Simulation summary

| compound | symmetry | case | method | remark | result |
|---|---|---|---|---|---|
| Bi5SbS4Te5 | P1 | neutral Bi(Te) (next to 2 Bi and 1 Sb), vs. pure elements, 30 atoms/cell | HSE06+D3(BJ) | doubtful: it includes the strain energy of another functional's geometry | defect formation enthalpy ΔHf 0.68 eV |
| BaSr2GaO4F | I4/mcm | Cd substituting for Ga, 1 in 4 | BEEF-vdW | - | M_tot per cell 1.004 Bohr magnetons; maximum site-projected spin moment 0.167 Bohr magnetons |